Calculated properties

## OH-terminated amorphous InGaZnO4 (6.9 OH nm⁻²), reaction O-H* + HfCl4 → O-HfCl3* + HCl, 1.16 nm² supercell, gas pressure 10 Pa
transition-state theory on optB88-vdW//r2SCAN+rVV10 results
remark: r2SCAN+rVV10 missed its lab check on sticking probabilities; includes a rearrangement of the surface; one patch of a glass that a learned potential made; the adsorbed molecule has a nearly broken bond; the slab has a lower form
log10 of the net rate per site in s⁻¹, ignoring competing reactions (150 °C): -3.2
log10 of the net rate per site in s⁻¹, ignoring competing reactions (250 °C): 0.0
log10 of the net rate per site in s⁻¹, ignoring competing reactions (350 °C): 2.1
log10 of the net rate per site in s⁻¹, ignoring competing reactions (450 °C): 3.5